When a neutral missing aluminum atom (VAl) (next to 4 As) in ordered AlP0.25As0.75 (Amm2) (periodic cell with 64 atoms) is calculated with DFT (PBE) (remark: doubtful: the moment doesn't fit the electron count, so bands are partly filled on this k-mesh), the net spin moment of the cell is 0.531 μB and the largest spin moment on one atom is 0.046 μB.